Simulation summary

Sn<sub>Sb</sub> in paraelectric SbSI (1 in 8) was studied in r2SCAN+D3(BJ), where its length of lattice vector a equals 8.659 Å, its lattice parameter b equals 4.059 Å, its lattice parameter c equals 10.31 Å, its average distance from the dopant site to its 3 nearest neighbors equals 2.648 Å and its volume change per atom equals 0.272 %.